DFT results

a-InGaZnO4 (cooling rate 270 K/ps), O atom (bonded to 1 In, 2 Ga and 1 Zn; 3.51 Å from the defect) at interstitial H (charge -1; as H on metal; nearest metals In at 1.8 Å, Zn at 2.0 Å, Zn at 2.5 Å, Ga at 3.2 Å and Zn at 3.2 Å); LAK on r2SCAN geometries (remark: such values missed their lab check; a learned potential made the glass; usually not the lowest form at this charge; includes a lasting rearrangement of the glass); C_Q(¹⁷O): 2.59 MHz